First-principles data

| crystal | case | theory | remark | result |
|---|---|---|---|---|
| tmm adsorbed on Mo/N-terminated β-Mo2N(001) | tmm: trimethylenemethane | rev-vdW-DF2 | this method missed its lab check; the program warned about an electronic state | formation energy (against CH4(g) and H2(g)) 1.84 eV |
| gaseous InHBr⁻ | anion of: bromohydridoindium | ωB97M-V//ωB97X-D3(BJ) | - | ground-state spin multiplicity 1 |